Calculated properties

With PET-MAD-S 1.6 (machine-learned potential), we obtain for tetragonal potassium azide a formation energy of -0.25 eV atom⁻¹. In the lab, KN3 (I4/mcm) shows a formation enthalpy of -1.4 kJ/mol (298 K). Calculations on Mg1 S3 Si1 (space group R-3, #148) with mBEEF yield a formation energy of -0.90 eV atom⁻¹. Calculations on Cd1 Mg1 Se2 (space group R3m, #160) with MACE-MPA-0 (machine-learned potential) yield a formation energy of -0.94 eV atom⁻¹. Calculations on LaMgPtGe2 (space group I-4m2) with SOGGA11 yield a formation energy of -0.94 eV atom⁻¹. Calculations on CuInSnTe4 (space group I-4) with PBEsol yield a formation energy of -0.16 eV atom⁻¹. With LDA, we obtain for Bi1 Sb1 Se1 Te2 (space group P2/m, #10) a formation energy of -0.23 eV atom⁻¹. Calculations on Cd1 Ge1 Li2 S2 Se2 (space group C2, #5) with LDA yield a formation energy of -0.83 eV atom⁻¹. Calculations on Mn3Ge (space group P63/mmc) with vdW-DF2 yield a formation energy of 0.08 eV atom⁻¹. Calculations on Bi1 Ge1 Se3 (space group P-31m, #162) with r²SCAN+D3(BJ) yield a formation energy of -0.38 eV atom⁻¹. Calculations on Br6 Sn1 Sr1 (space group Fm-3m, #225) with PBEsol yield a formation energy of -1.20 eV atom⁻¹. Calculations on Ba2 Ca1 Si6 (space group R-3, #148) with HSE06 (remark: doubtful: it includes the strain energy of another functional's geometry) yield a formation energy of -0.36 eV atom⁻¹. Calculations on Ag3 Cu2 La1 (space group P6/mmm, #191) with HSE06 yield a formation energy of -0.12 eV atom⁻¹. Calculations on Au2 Ga2 La1 Zn1 (space group P-3m1, #164) with SevenNet-0 (machine-learned potential) yield a formation energy of -0.58 eV atom⁻¹. Calculations on Hg2 Pb1 S1 Se2 (space group P3m1, #156) with r2SCAN yield a formation energy of -0.29 eV atom⁻¹. With PET-OMAD-S (machine-learned potential), we obtain for C4 Ge3 Ti1 (space group P3m1, #156) a formation energy of 0.29 eV atom⁻¹. With MACE-MPA-0 (machine-learned potential), we obtain for Co1 Ir1 Nb1 Ru1 (space group Pmmm, #47) a formation energy of -0.29 eV atom⁻¹. With PET-OMAD-S (machine-learned potential), we obtain for Al2 As8 Ga3 In3 (space group R3m, #160) a formation energy of -0.27 eV atom⁻¹. With HSE06, we obtain for S1 Se1 Te2 Ti2 (space group R3m, #160) (remark: doubtful: it includes the strain energy of another functional's geometry) a formation energy of -1.00 eV atom⁻¹. Calculations on Ag2 Ca1 La1 (space group Fm-3m, #225) with PBEsol yield a formation energy of -0.29 eV atom⁻¹. Calculations on Ba3 S9 Sr1 Ta2 (space group P-3m1, #164) with r²SCAN+D3(BJ)-ATM yield a formation energy of -1.88 eV atom⁻¹. With PBEsol, we obtain for B1 C4 Ga3 K4 (space group Imm2, #44) a formation energy of 0.49 eV atom⁻¹. With HSE06, we obtain for Ca6 Cd3 In2 Mg1 (space group I4mm, #107) a formation energy of -0.35 eV atom⁻¹. With PBEsol, we obtain for Ti3C2Si (space group P63/mmc) a formation energy of -0.93 eV atom⁻¹. With MS-PBEl, we obtain for Zr2WIn (space group P4/mmm) a formation energy of -0.18 eV atom⁻¹. Calculations on C1 N1 Ti1 V1 (space group P4/nmm, #129) with BEEF-vdW yield a formation energy of -1.05 eV atom⁻¹. With rSCAN, we obtain for CsRb2I3 (space group P-3m1) a formation energy of -1.81 eV atom⁻¹. Calculations on Ca2MgNAs (space group P4/mmm) with vdW-DF yield a formation energy of -1.19 eV atom⁻¹. With PET-OMat-S (machine-learned potential), we obtain for Co5 Ir1 Ni3 (space group P31m, #157) a formation energy of 0.02 eV atom⁻¹. With BLYP, we obtain for La3 N1 Sn1 (space group Imm2, #44) (remark: doubtful: it relaxed to a cell whose proportions differ from the given one's by over 8%) a formation energy of -0.87 eV atom⁻¹. Calculations on Co4 Ga1 In5 Mn2 (space group I4/mmm, #139) with SevenNet-l3i5 (machine-learned potential) yield a formation energy of 0.09 eV atom⁻¹. With SevenNet-l3i5 (machine-learned potential), we obtain for LiRuP2O6 (space group R3) (remark: doubtful: it relaxed to a cell whose proportions differ from the given one's by over 8%) a formation energy of -1.38 eV atom⁻¹. With optB86b-vdW, we obtain for O4 Pb2 V1 (space group I4/mmm, #139) a formation energy of -1.85 eV atom⁻¹.